When the band of the Si-O stretch of OH bonded to Si (mixed with the bend of OH bonded to Si; motion of the slab's own bonds; 5 modes per cell) at the reacting site before the step O-H* + Ru(EtCp)(dmpd) → O-Ru(dmpd)* + EtCpH (dmpd = 2,4-dimethylpentadienyl) on hydroxylated α-cristobalite SiO2(101) (single silanols, 4.9 OH/nm²) (1.6 nm² cell) is calculated with PBEsol (remark: not checked against measurements; rough, from few k-points), the sum of the two in-plane components of the infrared intensity per cell is 610 km/mol.